First-principles data

Calculations on a MgAg5Ga6(010) slab in C2/m, No. 12 (8.8 Å film) with r²SCAN (remark: doubtful) yield a density of electronic states g(E) within roughly 0.2 eV on either side of the Fermi level of 0.328 states/eV per atom. Calculations on a neutral Ni-on-Ir antisite in YScIrNi in F-43m, No. 216 (32-atom cell, from the pure elements) with PBEsol yield a formation enthalpy of 1.03 eV.